* Na2Bi2O2SSe (space group P4mm): SevenNet-l3i5+D3(BJ) (machine-learned potential) formation energy -1.04 eV/atom